Calculated properties

DFT (r2SCAN) gives Ru substituting for In in phi-AgIn2 (space group I4/mcm) (1 in 16) a lattice parameter a of 6.841 Å, a cell parameter along the c axis of 5.698 Å and a ΔV/V (per-atom volumes) of -0.953 %. r2SCAN+rVV10 gives the (010) surface of Ba2AgCu (space group P21/m) (9.3 Å film) an average DOS within approximately ±0.2 eV of the Fermi level of 0.768 states/eV per atom.